With PET-OMAD-S (machine-learned potential), we obtain for Al1 C1 N1 Si1 (space group No. 156) (uniaxially strained by -2.4% along [11-20]) an energy relative to the unstrained cell of 7.457 meV/atom and a uniaxial stress, positive in tension of -9.477 GPa.
With DFT (PBEsol), we obtain for Li3PTeSe3 (space group Cm) a volume of 23.7 Å³/atom.
Calculations on ordered GaP0.5As0.25Sb0.25 (space group No. 156) with AM05 yield a lowest optical phonon at the zone centre (negative if imaginary) of 42.47 cm⁻¹.
With DFT (PBEsol), we obtain for Cd1 O3 Sn1 (space group No. 161) (remark: doubtful) a static permittivity of 16.3.
With DFT (PBEsol), we obtain for Mg1 S2 Se1 Zn2 (space group No. 156) (+1% biaxial strain parallel to (0001), zero out-of-plane strain) a mean distance to the nearest neighbour of 2.367 Å, a shortest distance from Se to its first shell of neighbours of 2.444 Å and a longest distance from Se to its first shell of neighbours of 2.589 Å.
With PBEsol0, we obtain for ordered NaSn0.5Ge0.5Cl3 (space group No. 146) (-1.5% [1-100] uniaxial strain, lateral dimensions fixed) a calculated smallest direct gap of 5.270 eV.
Calculations on ordered Sn0.5Ge2.5Pb (space group No. 160) with DFT (PBEsol) (remark: without LO-TO splitting) yield a top optical phonon of 283 cm-1.
With HSE06+D3(BJ), we obtain for Bi2 S2 Te1 (space group No. 12) a volume of 27.2 Å³/atom.
With HISS+SOC, we obtain for ordered HgPbTe0.5Se1.5 (space group No. 42) a calculated band gap of 0.69 eV.
With DFT (r2SCAN), we obtain for LiAgO2 (space group C2/c) a calculated smallest direct gap of 1.590 eV.
Calculations on Ti6MoAlC4 (space group P-6m2) with hybrid DFT (HSE06) yield a calculated band gap of 0.00 eV.
Calculations on Co4 Gd1 La1 Lu2 Si4 (space group No. 44) with hybrid DFT (HSE06) (remark: doubtful: it relaxed to a cell whose proportions differ from the given one's by over 8%) yield a net moment of 0.58 μB/atom.